Calculated properties

1. AlGa₂InP₄ [No. 8]: DFT (LDA) (remark: doubtful: it includes the strain energy of another functional's geometry) ΔE_f -0.39 eV/atom
2. CoAuK₂O₄ [No. 6]: DFT-r2SCAN modulus of rigidity (Hill average) 18.06 GPa, Young's modulus E in the Hill approximation 46.84 GPa, highest Γ-point phonon frequency of the simulation cell 672.4 cm-1, largest atomic spin magnetic moment 1.627 Bohr magnetons, Hill-averaged Poisson ratio 0.297, polycrystalline longitudinal elastic wave velocity v_l 3.720 km s⁻¹